compound	space group	theory	result
La₈GaGe₅ (lanthanum gallium germanide)	I4̄	DFT-r2SCAN	shortest La–Ge distance 3.08 Å; shortest La–Ga distance 3.12 Å
In₂TiCl₅ (indium titanium chloride)	Cm	r2SCAN+U+rVV10	shortest Ti–Cl distance 2.32 Å; shortest In–Cl distance 2.94 Å
RbNa₂VS₄ (rubidium sodium vanadium sulfide)	I4̄2m	r2SCAN+rVV10	shortest V–S distance 2.15 Å; shortest Na–S distance 2.75 Å; shortest Rb–S distance 3.45 Å
KCo₂S₂ (potassium cobalt sulfide)	I4/mmm	DFT-r2SCAN	shortest Co–S distance 2.33 Å; shortest K–S distance 3.27 Å